DFT results

Compound, Case, Functional, Remark, Work function shift relative to the uncoated surface [eV]
bare Au(111) substrate, "ordered monolayer of the thiol C11H24OS (R-SH → RS* + ½ H2, R = 11-hydroxyundecyl), coverage 3.92 molecules nm⁻², 2 per surface cell", rev-vdW-DF2, this kind of calculation missed its lab check; without the metal adatoms that real thiolates bind; such changes were mostly too negative; without the herringbone reconstruction, -1.19